## non-crystalline Ga2O3, Ga atom (neighbours O at 1.84, 1.85, 1.89 and 1.91 Å; nearest metal Ga at 3.11 Å; 3.72 Å from the defect) at an O vacancy holding one H (charge 0; as H on metal; the missing O was bonded to 3 Ga; nearest metals Ga at 1.8 Å, Ga at 2.2 Å, Ga at 2.2 Å, Ga at 3.0 Å and Ga at 3.2 Å)
r²SCAN results
remark: not checked against measurements; a learned potential made the glass; this method's Ga and In couplings were 30 to 70% too small in two measured radicals; the isotropic part lacks core polarization; this form is never the stable one in HSE06
isotropic average Tr(A)/3 of the ⁶⁹Ga hyperfine tensor: 56.6 MHz
⁶⁹Ga principal hyperfine coupling (smallest in magnitude): 55.4 MHz
principal ⁶⁹Ga hyperfine coupling constant of intermediate magnitude: 55.9 MHz
⁶⁹Ga HFC tensor principal value of greatest magnitude: 58.5 MHz